First-principles data

We ran PBEsol on HSE06 geometries on the point defect N(i) in bixbyite diindium trioxide [Ia-3] (charge +2, spin 1/2, about C1 symmetry, nucleus: O with 1 N at 1.34 Å and 2 In at 2.21 to 2.27 Å, 1.34 Å from the atom with the most spin) and found that its Fermi contact hyperfine coupling a_iso of ¹⁷O is -6.07 MHz, its ¹⁷O anisotropic HFCC A_aniso (A∥ = A_iso + 2A_aniso) is -25.4 MHz, its oxygen-17 quadrupole coupling constant (QCC) is -9.97 MHz and its local spin population from Voronoi analysis is 0.146 electrons.